Computed values

r2SCAN gives Sn2SeS (Pmn21) (remark: signs depend on the cell's orientation) a second-harmonic coefficient (d31) of -22.4 pm/V, a second-harmonic coefficient (d33) of -7.80 pm/V and a second-harmonic coefficient (d32) of -3.77 pm/V.

r2SCAN predicts that cubic Cd3 Mg1 S4 (P-43m) (remark: signs depend on the cell's orientation) has a second-harmonic coefficient (d14) of 9.38 pm/V.

r2SCAN gives AgCu2TaS4 (P-42m) (remark: signs depend on the cell's orientation) a second-harmonic coefficient (d14) of -4.14 pm/V.

r2SCAN predicts that Ag3AsS4 (Pmn21) (remark: signs depend on the cell's orientation) has a second-harmonic coefficient (d33) of -60.6 pm/V, a second-harmonic coefficient (d32) of 33.4 pm/V and a second-harmonic coefficient (d31) of 9.30 pm/V.

r2SCAN predicts that monoclinic C18H12N6O4Zn (C2) (remark: signs depend on the cell's orientation) has a second-harmonic coefficient (d23) of -1.24 pm/V, a second-harmonic coefficient (d22) of -0.56 pm/V, a second-harmonic coefficient (d14) of 0.38 pm/V and a second-harmonic coefficient (d16) of -0.10 pm/V.

r2SCAN gives STAS (Sr3Al3TaSi2O14) (remark: signs depend on the cell's orientation) a second-harmonic coefficient (d11) of -0.78 pm/V.

r2SCAN gives triclinic Ga2 S2 Te2 Zn1 (P1) (remark: signs depend on the cell's orientation) a second-harmonic coefficient (d14) of -48.0 pm/V, a second-harmonic coefficient (d23) of -21.0 pm/V, a second-harmonic coefficient (d32) of 13.7 pm/V, a second-harmonic coefficient (d22) of -13.3 pm/V, a second-harmonic coefficient (d33) of 12.8 pm/V and a second-harmonic coefficient (d12) of 8.52 pm/V.

r2SCAN predicts that orthorhombic Se4 Sn1 Zr1 (Imm2) (remark: signs depend on the cell's orientation) has a second-harmonic coefficient (d32) of -90.7 pm/V, a second-harmonic coefficient (d31) of -20.3 pm/V and a second-harmonic coefficient (d33) of 16.2 pm/V.

r2SCAN gives tetragonal Al1 In1 Se4 Zn1 (I-4) (remark: signs depend on the cell's orientation) a second-harmonic coefficient (d14) of -25.0 pm/V and a second-harmonic coefficient (d31) of 2.56 pm/V.

r2SCAN predicts that orthorhombic Y2WO6 (yttrium oxytungstate) (P212121) (remark: signs depend on the cell's orientation) has a second-harmonic coefficient (d14) of -0.23 pm/V.

r2SCAN predicts that tetragonal Be1 Mg1 O4 Zn2 (I-42m) (remark: signs depend on the cell's orientation) has a second-harmonic coefficient (d14) of 2.16 pm/V.

r2SCAN gives tetragonal Mg1 Se4 Zn3 (I-42m) (remark: signs depend on the cell's orientation) a second-harmonic coefficient (d14) of -15.8 pm/V.

r2SCAN predicts that BaPtTeO6 (P312) (remark: signs depend on the cell's orientation) has a second-harmonic coefficient (d22) of 2.52 pm/V.

r2SCAN gives triclinic LiC5H3O2N4·2H2O (P1) (remark: signs depend on the cell's orientation) a second-harmonic coefficient (d33) of -1.60 pm/V, a second-harmonic coefficient (d23) of 0.93 pm/V, a second-harmonic coefficient (d12) of 0.79 pm/V, a second-harmonic coefficient (d14) of -0.79 pm/V, a second-harmonic coefficient (d22) of -0.78 pm/V and a second-harmonic coefficient (d11) of 0.67 pm/V.

r2SCAN gives monoclinic Ba1 Cu2 F8 (C2) (remark: signs depend on the cell's orientation) a second-harmonic coefficient (d22) of 20.4 pm/V, a second-harmonic coefficient (d16) of -2.09 pm/V, a second-harmonic coefficient (d14) of 1.29 pm/V and a second-harmonic coefficient (d23) of 0.97 pm/V.

r2SCAN gives orthorhombic Ba1 S2 Te1 (Imm2) (remark: signs depend on the cell's orientation) a second-harmonic coefficient (d33) of -15.2 pm/V, a second-harmonic coefficient (d31) of 2.86 pm/V and a second-harmonic coefficient (d32) of -0.96 pm/V.